DFT (LDA) gives a Sb-on-P substitution (site 5 of 6) in TaNb3AsP3 (Cm) (1 in 12) (remark: doubtful: it includes the strain energy of another functional's geometry) a substitution energy E_sub of 2.75 eV. mBEEF gives In substituting for Mg in MgGa (Cmcm) (1 in 12) (remark: doubtful: it includes the strain energy of another functional's geometry) a substitution energy E_sub of 0.53 eV. DFT (PBEsol) gives an In-on-Ge substitution in Sn2GeSi2 (C2/m) (1 in 6) a substitution energy E_sub of 0.68 eV. SCAN+rVV10 gives a Zn-on-Ga substitution (site 1 of 2) in Ga3AlN2P2 (Amm2) (1 in 18) (remark: doubtful: it includes the strain energy of another functional's geometry) a substitution energy E_sub of 0.74 eV.